Computed values

| crystal | space group | case | method | remark | result | measured |
|---|---|---|---|---|---|---|
| 6R-CaSi$_2$ | - | As incorporated on the Si sublattice (As$_{\mathrm{Si}}$) (site 1 of 2), sublattice concentration 1/16 | GGA-PBE | - | density of states within about 0.4 eV of the Fermi level 0.219 states/eV per atom | - |
| Al$_9$Fe$_2$Ba | P6/mmm, No. 191 | Au incorporated on the Fe sublattice (Au$_{\mathrm{Fe}}$), 25% Au doping | r²SCAN | - | density of states within about 0.4 eV of the Fermi level 0.330 states/eV per atom | - |
| RuCuAl4 | P4/nmm | - | AM05 | - | density of states within about 0.4 eV of the Fermi level 0.435 states/eV per atom | - |
| Al$_4$Ba | I4/mmm, No. 139 | neutral Ba-site vacancy (V$_{\mathrm{Ba}}$), supercell size: 25 atoms | PBE+D4 | - | density of states within about 0.4 eV of the Fermi level 0.316 states/eV per atom | - |
| GaIn$_2$Sb$_3$ | P3m1, No. 156 | neutral Ga-site vacancy (V$_{\mathrm{Ga}}$), supercell size: 24 atoms | LDA | doubtful | density of states within about 0.4 eV of the Fermi level 0.305 states/eV per atom | - |
| HfTi$_3$CN$_3$ | R3m, No. 160 | neutral Hf-site vacancy (V$_{\mathrm{Hf}}$), supercell size: 32 atoms | optB86b-vdW | - | density of states within about 0.4 eV of the Fermi level 0.333 states/eV per atom | - |
| Al$_5$W$_3$ | Pmmm, No. 47 | - | vdW-DF-cx | - | density of states within about 0.4 eV of the Fermi level 0.535 states/eV per atom | - |
| La2NiO4 | Fmmm | - | r²SCAN | - | density of states within about 0.4 eV of the Fermi level 0.255 states/eV per atom; spin polarisation near the Fermi level -62.37 %; largest spin moment on one atom 1.046 μB | La2NiO4 (phase not stated): ordered moment = 1.68 μB (for Ni, neutron diffraction) |
| Au2PbP2 | Cmcm | neutral Au vacancy (3-fold site), 30-atom cell | PBE+D3(BJ) | - | density of states within about 0.4 eV of the Fermi level 0.304 states/eV per atom | - |
| In2GaTe3 | P-3m1 | Si substituting for Ga, 1 in 4 | GGA-PBE | - | density of states within about 0.4 eV of the Fermi level 0.452 states/eV per atom | - |
| W$_3$NbB$_4$ | Amm2, No. 38 | - | revPBE | - | density of states within about 0.4 eV of the Fermi level 0.368 states/eV per atom | - |
| WTaCN | Pmm2, No. 25 | Se incorporated on the C sublattice (Se$_{\mathrm{C}}$), sublattice concentration 1/8 | r²SCAN | - | density of states within about 0.4 eV of the Fermi level 0.123 states/eV per atom | - |
| Si$_8$C$_7$Ge | Pm, No. 6 | - | GGA-PBE | - | density of states within about 0.4 eV of the Fermi level 0.075 states/eV per atom | - |
| ThWB4 | Cmmm | Ta substituting for W, 1 in 4 | GGA-PBEsol | - | density of states within about 0.4 eV of the Fermi level 0.244 states/eV per atom | - |
| Al$_8$CuRh$_2$Co | Cmmm, No. 65 | - | GGA-PBEsol | - | density of states within about 0.4 eV of the Fermi level 0.404 states/eV per atom | - |
| NbZrCN | R3m, No. 160 | neutral C on the N site (C$_{\mathrm{N}}$), supercell size: 28 atoms | GGA-PBEsol | - | density of states within about 0.4 eV of the Fermi level 0.311 states/eV per atom | - |
| Sn$_2$NiFe | P6/mmm, No. 191 | - | LDA | - | density of states within about 0.4 eV of the Fermi level 0.824 states/eV per atom; spin polarisation near the Fermi level -23.29 %; largest spin moment on one atom 1.766 μB | - |
| Zr$_6$CN$_5$ | P$\bar{3}$m1, No. 164 | S incorporated on the N sublattice (S$_{\mathrm{N}}$) (site 2 of 3), 20% S doping | TPSS | - | density of states within about 0.4 eV of the Fermi level 0.354 states/eV per atom | - |
| PtTe | R$\bar{3}$m, No. 166 | Sb incorporated on the Te sublattice (Sb$_{\mathrm{Te}}$), 12.5% Sb doping | rev-vdW-DF2 | - | density of states within about 0.4 eV of the Fermi level 0.497 states/eV per atom | - |
| VGaO3 | R32 | - | LDA | - | density of states within about 0.4 eV of the Fermi level 0.427 states/eV per atom; spin polarisation near the Fermi level 94.77 %; largest spin moment on one atom 1.793 μB | - |
| ordered Ta$_{0.75}$Nb$_{0.25}$C | Cmmm, No. 65 | Pb incorporated on the Ta sublattice (Pb$_{\mathrm{Ta}}$) (site 2 of 2), sublattice concentration 1/12 | r2SCAN+SOC | - | density of states within about 0.4 eV of the Fermi level 0.320 states/eV per atom | - |
| Ti5SnN6 | C2/m | neutral Sn-on-Ti antisite (site 2 of 3), 24-atom cell | r²SCAN | - | density of states within about 0.4 eV of the Fermi level 0.431 states/eV per atom | - |
| CuAl | P4/mmm, No. 123 | Ag incorporated on the Cu sublattice (Ag$_{\mathrm{Cu}}$), biaxial ε$_∥$ = +1.5% on (001), doping level 1/16 | GGA-PBEsol | - | density of states within about 0.4 eV of the Fermi level 0.311 states/eV per atom | - |
| PtPdGe | P1, No. 1 | - | r²SCAN | - | density of states within about 0.4 eV of the Fermi level 0.220 states/eV per atom | - |